First-principles data

[r2SCAN with half a core hole] low-density a-InGaZnO₄ model with ρ = 5.53 g·cm⁻³, O atom (of a hydroxyl; neighbours In at 2.06 Å (which has 5 O), In at 2.10 Å (6 O); H at 0.988 Å; 0.99 Å from the defect) at interstitial H (charge +1; as a hydroxyl; nearest metals In at 2.6 Å, In at 2.6 Å, Ga at 2.8 Å, Zn at 3.1 Å and In at 3.1 Å), broadened by 1 eV, energy scale aligned to the experimental peak of ZnO (remark: not checked against measurements; a learned potential made the glass; includes a lasting rearrangement of the glass): peak cross-section of the O K-edge absorption (1st of 3 peaks) = 0.73 Mb, peak cross-section of the O K-edge absorption (2nd of 3 peaks) = 1.46 Mb, peak cross-section of the O K-edge absorption (3rd of 3 peaks) = 0.48 Mb
[r2SCAN] a-InGaZnO (In:Ga:Zn = 2:1:2), Ga atom (bonded to 6 O; to 5 O without the defect; 2.45 Å from the defect) at interstitial H (charge +1; as a hydroxyl; nearest metals Zn at 2.3 Å, Ga at 2.5 Å, Zn at 2.5 Å, In at 2.7 Å and Ga at 2.9 Å) (remark: such values missed their lab check; a learned potential made the glass): quadrupole coupling C_Q of ⁷¹Ga = -12.1 MHz, field-gradient asymmetry η = 0.71
[rev-vdW-DF2] otherwise H-passivated (110) surface of Si, band of the bend of SiH bonded to Ge and two Si (mixed with the bend of SiH bonded to three Si; 2 modes per cell) at the reacting site after the step SiHCl3(g) → SiHCl2* + Cl* (at two bonded surface atoms (bare Ge and bare Ge)), lateral cell size 1.3 nm² (remark: not checked against measurements; the product may have lower forms): infrared intensity (per cell, field normal to the surface) = 0.3 km/mol
[LAK on r2SCAN geometries] a-InGaZnO (In:Ga:Zn = 1:3:6), Zn atom (bonded to 5 O; 3.55 Å from the defect) at interstitial H (charge -1; as a hydroxyl; nearest metals Ga at 2.5 Å, Zn at 2.7 Å, Ga at 2.8 Å, Zn at 2.9 Å and In at 2.9 Å) (remark: such values missed their lab check; a learned potential made the glass; metals trap two of the electrons, and in HSE06 such forms are almost never as stable as charge +1; includes a lasting rearrangement of the glass): quadrupole coupling C_Q of ⁶⁷Zn = -13.6 MHz
[LAK on r2SCAN geometries] amorphous In-Ga-Zn oxide (In:Ga:Zn = 1:3:2), Ga atom (bonded to 5 O; to 4 O without the defect; 3.44 Å from the defect) at an O vacancy holding one H (charge +1; as H on metal; the missing O was bonded to 3 Ga; nearest metals Ga at 1.8 Å, Ga at 1.8 Å, Ga at 3.3 Å, Ga at 3.4 Å and Ga at 3.4 Å) (remark: such values missed their lab check; a learned potential made the glass): quadrupole coupling C_Q of ⁷¹Ga = -22.9 MHz
[r2SCAN with semicore states] a-InGaZnO (In:Ga:Zn = 5:1:3), In atom (bonded to 5 O at 2.02 to 2.34 Å), undefected host, quenched structure no. 5 (remark: such values missed their lab check, which had only other elements; a learned potential made the glass): quadrupole coupling C_Q of ¹¹⁵In = -356 MHz
[HSE06 on r2SCAN geometries] amorphous indium gallium oxide with an atomic In:Ga ratio of 1:2, O atom (bonded to 1 In and 3 Ga; 3.65 Å from the defect) at interstitial H (charge -1; as H on metal; nearest metals Ga at 1.5 Å, Ga at 1.9 Å, Ga at 2.8 Å, In at 3.0 Å and Ga at 3.1 Å) (remark: such values missed their lab check; a learned potential made the glass; usually not the lowest form at this charge): quadrupole coupling C_Q of ¹⁷O = -2.57 MHz
[LAK on r2SCAN geometries] amorphous In-Zn oxide (In:Zn = 1:5), O atom (bonded to 2 In and 1 Zn at 1.90 to 2.13 Å), defect-free, quenched sample 5 (remark: such values missed their lab check; a learned potential made the glass): quadrupole coupling C_Q of ¹⁷O = 2.58 MHz
[rev-vdW-DF2] H(ads) on CoSi₂(111) (Si termination, CH₃ precoverage 5.4 nm⁻²), simulation cell of 1.12 nm² in the surface plane (remark: the surface itself rearranges): shortest bond from adsorbate H to surface Si = 1.51 Å
[r2SCAN] m-HfO₂, (Mg(Hf)–Sc(Hf)) defect complex, lowest-energy structure taken separately for each charge (remark: the pair may not be bound; not checked against measurements): relaxation volume (charge -3, Fermi level at the valence band top) = 4.9 Å³, relaxation volume (charge -3, Fermi level at the conduction band bottom) = 2.3 Å³, slope of the formation energy with tensile biaxial strain in the (001) plane (charge -3, Fermi level at the valence band top) = -95 meV/%, slope of the formation energy with tensile strain under uniaxial stress along [100] (charge -3, Fermi level at the valence band top) = -139 meV/%
[PBEsol] In segregant at the O-terminated Rh(111)/SiO₂(0001) coincidence interface (SiO₂ as α-quartz), area per solute 0.81 nm², supercell with 13:4 surface cells, rotation angle 13.9°, in-plane strains in SiO₂ of -1.5% and -1.5% (remark: the same calculation in r2SCAN missed its lab check; an idealized interface, with no sites tried inside the SiO2; the fracture surfaces are metastable; the bare oxygen-rich face may have a lower form): Rice-Wang change in the work of separation per solute atom (negative if embrittling) (solute on the Rh fracture surface) = -1.29 eV
[HSE06+D3(BJ)//r2SCAN+rVV10] a 6-atom Nb cluster on monolayer 1T-PtSe2, lowest form found, unreacted with the surface (remark: the same calculation in r2SCAN+rVV10 missed its lab check; an atom lies within the surface; includes the cost of undoing the adatoms' reaction with the surface; a much lower form may have been missed; a larger cell may hold a lower, longer shape; includes a reaction with the surface; rests on an intact structure that is metastable against reacting with the surface; the program warned about an electronic state; the flat form isn't level): binding energy per atom against isolated adatoms (positive if bound) = -1.38 eV